HfZrTiGeO8 (space group Pmmm) was studied in PBEsol (remark: doubtful: it includes the strain energy of another functional's geometry), where its E_f equals -2.90 eV per atom.